| Crystal | Case | Functional | Remark | Result |
|---|---|---|---|---|
| F/NH-terminated β-Si3N4(0001) (6.0 F/nm², 6.0 NH/nm²) | ligand transfer F* + SiCl(CH3)3 → Cl* + SiF(CH3)3, which hands Cl to a top Si atom (originally bonded to 3 N and 1 F), surface area of 1.50 nm² per cell | RPBE//r2SCAN+rVV10 | not checked against measurements | adsorption energy before reaction (negative if bound) 0.23 eV; reaction energy (from the separated reactants to the separated products) 0.35 eV; reaction energy (from the separated reactants to the adsorbed products, before desorption) 0.63 eV; desorption energy of the gaseous product -0.28 eV |
| AlN(10-10), with one OH on each top Al and one H on each top N | reaction O-H* + SiH3(NiPr2) → O-SiH3* + HNiPr2 (first ligand exchange), 0.93 nm² cell | rev-vdW-DF2//r2SCAN+rVV10 | not checked against measurements | adsorption energy before reaction (negative if bound) -0.56 eV; reaction energy (from the separated reactants to the separated products) -0.72 eV; reaction energy (from the separated reactants to the adsorbed products, before desorption) -1.29 eV; desorption energy of the gaseous product 0.57 eV |
| Ge(110), with one H on each top Ge atom | etch step (*Ge)(*GeH)2Ge(OCH3) + HCl(g) → (*Ge)(*GeH)GeCl(OCH3) + *GeH2 (HCl breaking the Ge-Ge chain bond), 1.36 nm² cell | RPBE//r2SCAN+rVV10 | not checked against measurements | adsorption energy before reaction (negative if bound) 0.03 eV; reaction energy (from the separated reactants to the product) 1.31 eV |
| α-AlF3(01-12) at its fivefold site | ligand transfer F* + Hacac → acac* + HF, which hands acac to a top Al atom (originally bonded to 5 F), 1.92 nm² cell | HSE06-D3(BJ)//r2SCAN+rVV10 | not checked against measurements | adsorption energy before reaction (negative if bound) -2.22 eV; reaction energy (from the separated reactants to the separated products) -1.21 eV |
| uncovered Cu(111) surface | reaction O2 → O* + O* (dissociative adsorption), A = 0.88 nm² per surface cell | RPBE//r2SCAN+rVV10 | not checked against measurements | adsorption energy before reaction (negative if bound) -0.08 eV; reaction energy (from the separated reactants to the product) -2.01 eV; reaction energy (from the separated reactants to the product, at the best site found) -2.39 eV |
| chlorinated α-Al2O3(0001) bearing 5.1 nm⁻² terminal Cl and 5.1 nm⁻² bridging OH | reaction O-H* + Si2Cl6 → O-Si(SiCl3)Cl2* + HCl (first ligand exchange; SiCl3 = trichlorosilyl), in-plane supercell area of 1.37 nm² | rev-vdW-DF2//r2SCAN+rVV10 | not checked against measurements | adsorption energy before reaction (negative if bound) -0.28 eV; reaction energy (from the separated reactants to the separated products) 1.80 eV; reaction energy (from the separated reactants to the adsorbed products, before desorption) 1.83 eV; desorption energy of the gaseous product -0.03 eV |
| Rh (111) surface, no adsorbates | etch step CCl4(g) → CCl3 (on 2 Rh) + Cl (on 3 Rh), where the CCl3 is held only through its Cl, with no bond from its C to the surface (CCl4 breaking its C-Cl bond), surface area of 0.99 nm² per cell | rev-vdW-DF2//r2SCAN+rVV10 | not checked against measurements; its electronic state is in doubt; r2SCAN+rVV10's magnetism here may be an artefact | adsorption energy before reaction (negative if bound) -0.95 eV |
| hydroxylated bixbyite Y2O3(111), with 3.1 bridging OH per nm² | reaction O-H* + AlMe3 → O-AlMe2* + CH4 (first ligand exchange), 1.94 nm² cell | rev-vdW-DF2//r2SCAN+rVV10 | not checked against measurements | adsorption energy before reaction (negative if bound) -2.38 eV; reaction energy (from the separated reactants to the separated products) -1.84 eV; reaction energy (from the separated reactants to the separated products, at the best site found) -2.54 eV; reaction energy (from the separated reactants to the adsorbed products, before desorption) -2.00 eV; desorption energy of the gaseous product 0.16 eV |
| clean monoclinic WO3(001) surface | etch step SF4(g) → F (on 1 W) + SF3 (on 1 O) (SF4 breaking its S-F bond), surface area of 1.08 nm² per cell | ωB97M-V//r2SCAN+rVV10 | not checked against measurements | adsorption energy before reaction (negative if bound) -0.94 eV; reaction energy (from the separated reactants to the product) -0.21 eV |
| (10-10)-oriented GaN functionalized with a single NH2 at every surface Ga site and a single H at every surface N site | reaction N-H* + WF6 → N-WF5* + HF (first ligand exchange), in-plane supercell area of 0.99 nm² | rev-vdW-DF2//r2SCAN+rVV10 | not checked against measurements; includes a rearrangement of the surface; other bonds change too | adsorption energy before reaction (negative if bound) -1.27 eV |
| In2O3 (bixbyite), (111) surface, no adsorbates | ligand transfer O* + CF4 → O-CF3* + F*, which hands F to a top In atom (originally bonded to 5 O), surface area of 1.78 nm² per cell | HSE06-D3(BJ)//r2SCAN+rVV10 | not checked against measurements | adsorption energy before reaction (negative if bound) -0.24 eV |
| Si0.5Ge0.5(100)-(2×1) with one Cl per dimer atom | etch step Cl(g) → Cl (on the site's own Si), with the surface's Ge-Si parted (the first reaction of Cl• near the Si-Si back bond of (*Ge)(*Si)SiCl2; once the site has reacted with 1 Cl2), surface area of 1.22 nm² per cell | rev-vdW-DF2//r2SCAN+rVV10 | not checked against measurements; includes the strain of a crowded layer; one random arrangement of the alloy; without the halogen atom's spin-orbit coupling | adsorption energy before reaction (negative if bound) -0.49 eV; reaction energy (from the separated reactants to the product) -2.26 eV |
| α-cristobalite SiO2(101) with 4.9 Q3 silanols (single Si-OH) per nm² | reaction O-Hf(C5H5)(NMe2)2* + N2H4 → O-Hf(C5H5)(NMe2)(NHNH2)* + HNMe2 (co-reactant's ligand exchange; following O-H* + HfCp(NMe2)3 → O-Hf(C5H5)(NMe2)2* + HNMe2; the grafted Hf is bonded to one O of the surface), A = 1.63 nm² per surface cell | rev-vdW-DF2//r2SCAN+rVV10 | not checked against measurements | adsorption energy before reaction (negative if bound) -0.87 eV; reaction energy (from the separated reactants to the separated products) -0.42 eV; reaction energy (from the separated reactants to the adsorbed products, before desorption) -0.49 eV; desorption energy of the gaseous product 0.06 eV |
| 4H-SiC(000-1) surface covered with H atoms | reaction CH4(g) + H* → CH3* + H2(g) (exchange with a surface group; the two bonds swap partners) at a surface C atom, in-plane supercell area of 0.98 nm² | HSE06-D3(BJ)//r2SCAN+rVV10 with a CCSD(T) cluster correction | not checked against measurements | adsorption energy before reaction (negative if bound) -0.13 eV; reaction energy (from the separated reactants to the separated products) 0.77 eV; reaction energy (from the separated reactants to the adsorbed products, before desorption) 0.72 eV; desorption energy of the gaseous product 0.05 eV |
| Si(100)-(2×1):Cl with one Cl per dimer atom | etch step Cl2(g) → Cl (on the site's neighbour Si) + Cl (on the site's own Si), with the surface's Si-Si parted (the first reaction of Cl2 near the Si-Si back bond of (*O)(*Si)(*SiCl)SiCl; O inserted in one of its back bonds), simulation cell of 1.18 nm² | r2SCAN+rVV10 | not checked against measurements | adsorption energy before reaction (negative if bound) -0.21 eV; reaction energy (from the separated reactants to the product) -2.37 eV |
| clean monoclinic HfO2(001) surface | etch step *HfBr + HBr(g) → *HfBr-Br + H (on 1 O), where Br is shared with Hf (HBr splitting its H-Br bond; once the site has reacted with 1 HBr), surface area of 1.06 nm² per cell | rev-vdW-DF2//r2SCAN+rVV10 | not checked against measurements; the surface is metastable, as it has a lower form | adsorption energy before reaction (negative if bound) -0.42 eV; reaction energy (from the separated reactants to the product) -0.91 eV |
| bare GaAs(110) | etch step *AsH + HF(g) → F (on 1 Ga) + *AsH-H (HF splitting its H-F bond; once the site has reacted with 1 HF), 1.35 nm² cell | RPBE//r2SCAN+rVV10 | not checked against measurements | adsorption energy before reaction (negative if bound) -0.43 eV; reaction energy (from the separated reactants to the product) 0.25 eV |
| otherwise clean AlAs(110) surface | reaction AsH3(g) + CH3* → AsH2* + CH4(g) (exchange with a surface group; the molecule's H atom bonds to the surface group's C atom, and the rest of the molecule stays on the surface) at a surface Al atom, neighbouring As site occupied by H, cell area 1.36 nm² | RPBE//r2SCAN+rVV10 | not checked against measurements | adsorption energy before reaction (negative if bound) -0.25 eV; reaction energy (from the separated reactants to the separated products) -0.70 eV; reaction energy (from the separated reactants to the adsorbed products, before desorption) -0.52 eV; desorption energy of the gaseous product -0.18 eV |
| Ni (111) surface, no adsorbates | etch step HF(g) → F (on 3 Ni) + H (on 3 Ni) (HF breaking its H-F bond), surface area of 0.83 nm² per cell | RPBE//r2SCAN+rVV10 | not checked against measurements | adsorption energy before reaction (negative if bound) 0.13 eV; reaction energy (from the separated reactants to the product) -0.14 eV |
| (110) CuCl | ligand transfer Cl* + SiI(CH3)3 → I* + SiCl(CH3)3, which hands I to a top Cu atom (originally bonded to 3 Cl), surface area of 1.60 nm² per cell | RPBE//r2SCAN+rVV10 | not checked against measurements; the whole slab distorted, so it may not be the real surface | adsorption energy before reaction (negative if bound) 0.30 eV; reaction energy (from the separated reactants to the separated products) -0.21 eV; reaction energy (from the separated reactants to the adsorbed products, before desorption) 0.41 eV; desorption energy of the gaseous product -0.62 eV; reaction energy (from the separated reactants to the separated products, in the surface's lowest form found) -0.59 eV |
| non-crystalline InGaZnO4 bearing 6.9 surface OH groups per nm² | reaction O-SnCl3* + H2O → O-SnCl2(OH)* + HCl (co-reactant's ligand exchange; following O-H* + SnCl4 → O-SnCl3* + HCl; the grafted Sn is bonded to one O and one OH of the surface), in-plane supercell area of 1.16 nm² | r2SCAN+rVV10 | not checked against measurements; includes a rearrangement of the surface; one patch of a glass that a learned potential made; other bonds change too | adsorption energy before reaction (negative if bound) -1.04 eV |
| hydroxylated (-111) surface of monoclinic ZrO2, bearing 4.5 bridging OH groups per square nanometre | reaction O-H* + TaCl5 → O-TaCl4* + HCl (first ligand exchange), A = 1.33 nm² per surface cell | RPBE//r2SCAN+rVV10 | not checked against measurements; a more strongly bound state lies off this path | adsorption energy before reaction (negative if bound) -0.91 eV |
| clean anatase TiO2(001) | etch step *TiCl2 + HCl(g) → *TiCl2-Cl + H (on 1 O) (HCl splitting its H-Cl bond; once the site has reacted with 2 HCl), surface area of 1.28 nm² per cell | RPBE//r2SCAN+rVV10 | not checked against measurements; the reference surface relaxed to a lower form; the surface is metastable, as it has a lower form | adsorption energy before reaction (negative if bound) 0.14 eV; reaction energy (from the separated reactants to the product) -0.14 eV |
| bare wurtzite ZnO(10-10) | reaction AlCl3 → AlCl2* + Cl* (dissociative adsorption), in-plane supercell area of 1.34 nm² | rev-vdW-DF2//r2SCAN+rVV10 | not checked against measurements | adsorption energy before reaction (negative if bound) -3.37 eV; reaction energy (from the separated reactants to the product) -3.32 eV; reaction energy (from the separated reactants to the product, at the best site found) -3.52 eV |
| a-Si2N2O slab carrying 1.7 NH2, 3.4 OH and 3.4 NH per nm² of surface | etch step (*NH)2(*O)Si(OH) + H2O(g) → (*NH)2Si(OH)2 + *OH (H2O breaking the Si-O back bond), Si center, neighbors before reaction O (1.62 Å), O (1.66 Å), N (1.70 Å) and N (1.73 Å), scission of the 1.66 Å bond, 1.18 nm² cell | RPBE//r2SCAN+rVV10 | not checked against measurements; one patch of a glass that a learned potential made; one site of one small amorphous model; the surface is metastable, as it has a lower form | adsorption energy before reaction (negative if bound) -0.28 eV |
| β-ZrF4(100) with one added ZrF4 unit | ligand transfer F* + AlCl(CH3)2 → Cl* + AlF(CH3)2, which hands Cl to the added Zr atom (originally bonded to 6 F), 1.54 nm² cell | r2SCAN+rVV10 | not checked against measurements | adsorption energy before reaction (negative if bound) -1.64 eV; reaction energy (from the separated reactants to the separated products) 0.15 eV; reaction energy (from the separated reactants to the adsorbed products, before desorption) -1.89 eV; desorption energy of the gaseous product 2.04 eV |
| hydroxylated β-Ga2O3(010), with 5.8 terminal OH and 5.8 bridging OH per nm² | reaction O-Sn(OMe)3* + H2O → O-Sn(OH)(OMe)2* + MeOH (co-reactant's ligand exchange; following O-H* + Sn(OMe)4 → O-Sn(OMe)3* + MeOH; the grafted Sn is bonded to two O and one OH of the surface), 1.37 nm² cell | rev-vdW-DF2//r2SCAN+rVV10 | not checked against measurements | adsorption energy before reaction (negative if bound) -0.64 eV; reaction energy (from the separated reactants to the separated products) -0.04 eV; reaction energy (from the separated reactants to the adsorbed products, before desorption) -0.36 eV; desorption energy of the gaseous product 0.33 eV |
| clean AlSb(110) | reaction Zn(CH3)2(g) → ZnCH3* + CH3* (dissociative adsorption; ZnCH3 goes to the Sb atom and CH3 to the Al atom) at two bonded surface atoms (bare Al and bare Sb), 1.61 nm² cell | r2SCAN+rVV10 | not checked against measurements | adsorption energy before reaction (negative if bound) -1.11 eV; reaction energy (from the separated reactants to the product) -1.50 eV |
| H-terminated Ge(001)-(2×1) | reaction GeH3SiH3(g) + H* → GeH3* + SiH4(g) (exchange with a surface group; the two bonds swap partners) at a surface Sn atom next to Ge, A = 2.56 nm² per surface cell | rev-vdW-DF2//r2SCAN+rVV10 | not checked against measurements | adsorption energy before reaction (negative if bound) -0.31 eV; reaction energy (from the separated reactants to the separated products, at the best site found) -0.55 eV |